First-principles data

GeIn$_{2}$Te$_{3}$ [Immm, No. 71] | r²SCAN | imaginary part of the interband dielectric function averaged over 800–2500 nm: 24.4 | mean absorption cross section per unit volume of a small sphere in water at wavelengths from 700 to 1350 nm: 5.5 μm² per μm³ | mean absorption cross section per unit volume of a small sphere in water at wavelengths from 400 to 700 nm: 10.7 μm² per μm³
N$_{3}$ScTi$_{2}$ [P-3m1, No. 164] | r²SCAN | imaginary part of the interband dielectric function averaged over 800–2500 nm: 22.8 | mean absorption cross section per unit volume of a small sphere in water at wavelengths from 700 to 1350 nm: 4.9 μm² per μm³ | mean absorption cross section per unit volume of a small sphere in water at wavelengths from 400 to 700 nm: 34.7 μm² per μm³
Ca4MgNi [F-43m] | r²SCAN | imaginary part of the interband dielectric function averaged over 800–2500 nm: 31.5 | mean absorption cross section per unit volume of a small sphere in water at wavelengths from 700 to 1350 nm: 5.8 μm² per μm³ | mean absorption cross section per unit volume of a small sphere in water at wavelengths from 400 to 700 nm: 42.3 μm² per μm³
Ba$_{2}$InO [Cmcm, No. 63] | r2SCAN+rVV10 | imaginary part of the interband dielectric function averaged over 800–2500 nm: 11.4 | mean absorption cross section per unit volume of a small sphere in water at wavelengths from 700 to 1350 nm: 7.6 μm² per μm³ | mean absorption cross section per unit volume of a small sphere in water at wavelengths from 400 to 700 nm: 28.8 μm² per μm³